According to r²SCAN, TeSO4 [Cc] has a maximum phonon frequency of 1086 cm-1, a highest LO phonon frequency at Γ of 1085 cm-1, a DOS-weighted average phonon frequency ω_av of 389 cm-1, a θ_D (from mean phonon frequency) of 747 K, a max. phononic bandgap width of 129 cm-1 and a zero-point vibrational energy of 72.4 meV/atom. At the r²SCAN+rVV10 level, indium aluminum tin fluoride (InAlSnF6) [Cm] shows a maximum phonon frequency of 672 cm-1, a highest LO phonon frequency at Γ of 672 cm-1, a DOS-weighted average phonon frequency ω_av of 260 cm-1, a θ_D (from mean phonon frequency) of 498 K, a max. phononic bandgap width of 80 cm-1 and a zero-point vibrational energy of 48.3 meV/atom. According to r²SCAN, Sr3BN3 [P4/mmm] has a maximum phonon frequency of 1739 cm-1, a highest LO phonon frequency at Γ of 1739 cm-1, a DOS-weighted average phonon frequency ω_av of 347 cm-1, a θ_D (from mean phonon frequency) of 665 K, a max. phononic bandgap width of 619 cm-1 and a zero-point vibrational energy of 64.5 meV/atom. According to r²SCAN, TaW [Imma] has a maximum phonon frequency of 203 cm-1, a DOS-weighted average phonon frequency ω_av of 152 cm-1, a θ_D (from mean phonon frequency) of 291 K, a max. phononic bandgap width of 0 cm-1, a zero-point vibrational energy of 28.2 meV/atom and a heat capacity per unit mass at constant volume and 298 K of 0.130 J/g·K. At the r²SCAN level, strontium gold germanide (SrAu3Ge) [P4/nmm] shows a maximum phonon frequency of 228 cm-1, a DOS-weighted average phonon frequency ω_av of 93 cm-1, a θ_D (from mean phonon frequency) of 179 K, a max. phononic bandgap width of 24 cm-1, a zero-point vibrational energy of 17.3 meV/atom and a heat capacity per unit mass at constant volume and 298 K of 0.162 J/g·K. At the r²SCAN+rVV10 level, CrW2Se2S4 [R3m] (remark: may be too low, without LO-TO splitting) shows a maximum phonon frequency of 436 cm-1. According to r²SCAN, La4Ce3YN8 [R-3m] has a maximum phonon frequency of 459 cm-1, a DOS-weighted average phonon frequency ω_av of 208 cm-1, a θ_D (from mean phonon frequency) of 400 K, a max. phononic bandgap width of 0 cm-1, a zero-point vibrational energy of 38.8 meV/atom and a heat capacity per unit mass at constant volume and 298 K of 0.308 J/g·K. At the r²SCAN level, BaSrPdO3 [C2/m] shows a maximum phonon frequency of 679 cm-1, a highest LO phonon frequency at Γ of 667 cm-1, a DOS-weighted average phonon frequency ω_av of 241 cm-1, a θ_D (from mean phonon frequency) of 462 K, a max. phononic bandgap width of 44 cm-1 and a zero-point vibrational energy of 44.8 meV/atom. At the r²SCAN level, KNaS [Pnma] shows a maximum phonon frequency of 278 cm-1, a highest LO phonon frequency at Γ of 278 cm-1, a DOS-weighted average phonon frequency ω_av of 151 cm-1, a θ_D (from mean phonon frequency) of 289 K, a max. phononic bandgap width of 0 cm-1 and a zero-point vibrational energy of 28.1 meV/atom. At the r²SCAN level, silver indium tin sulfide (AgInSnS4) [Imma] shows a maximum phonon frequency of 352 cm-1, a DOS-weighted average phonon frequency ω_av of 188 cm-1, a θ_D (from mean phonon frequency) of 360 K, a max. phononic bandgap width of 0 cm-1, a zero-point vibrational energy of 34.9 meV/atom and a heat capacity per unit mass at constant volume and 298 K of 0.342 J/g·K. At the r²SCAN level, Ba2ZnIrO6 [Fm-3m] shows a maximum phonon frequency of 732 cm-1, a DOS-weighted average phonon frequency ω_av of 287 cm-1, a θ_D (from mean phonon frequency) of 551 K, a max. phononic bandgap width of 69 cm-1, a zero-point vibrational energy of 53.4 meV/atom and a heat capacity per unit mass at constant volume and 298 K of 0.329 J/g·K. According to r²SCAN+U, olivine-type CaMnGeO4 has a maximum phonon frequency of 804 cm-1, a highest LO phonon frequency at Γ of 804 cm-1, a DOS-weighted average phonon frequency ω_av of 347 cm-1, a θ_D (from mean phonon frequency) of 666 K, a max. phononic bandgap width of 148 cm-1 and a zero-point vibrational energy of 64.6 meV/atom. According to r²SCAN, Sr2MgIrO6 [Fm-3m] (remark: has imaginary modes; may be too low, without LO-TO splitting) has a maximum phonon frequency of 818 cm-1. Measurements on InSe (hexagonal) find a Debye temperature of 190 K. According to r²SCAN+rVV10, rhombohedral indium monoselenide has a maximum phonon frequency of 228 cm-1, a DOS-weighted average phonon frequency ω_av of 131 cm-1, a θ_D (from mean phonon frequency) of 250 K, a max. phononic bandgap width of 40 cm-1, a zero-point vibrational energy of 24.3 meV/atom and a heat capacity per unit mass at constant volume and 298 K of 0.247 J/g·K. According to r²SCAN+U, indium gallium molybdenum oxide (InGa2MoO6) [C2/c] has a maximum phonon frequency of 753 cm-1, a highest LO phonon frequency at Γ of 748 cm-1, a DOS-weighted average phonon frequency ω_av of 370 cm-1, a θ_D (from mean phonon frequency) of 711 K, a max. phononic bandgap width of 0 cm-1 and a zero-point vibrational energy of 68.9 meV/atom. According to r²SCAN, CuCd2InS4 [I-42m] has a maximum phonon frequency of 322 cm-1, a highest LO phonon frequency at Γ of 322 cm-1, a DOS-weighted average phonon frequency ω_av of 181 cm-1, a θ_D (from mean phonon frequency) of 347 K, a max. phononic bandgap width of 82 cm-1 and a zero-point vibrational energy of 33.6 meV/atom.